At the PBE level, ordered Sn0.5Si0.5 (F-43m) (remark: doubtful: it includes the strain energy of another functional's geometry) shows a mixing energy relative to Si and Sn in the Fd-3m structure of 144.0 meV/atom.
According to r2SCAN, ordered Sn0.75Si0.25 (P-4m2) (remark: doubtful: it includes the strain energy of another functional's geometry) has a mixing energy relative to Si and Sn in the Fd-3m structure of 112.2 meV/atom.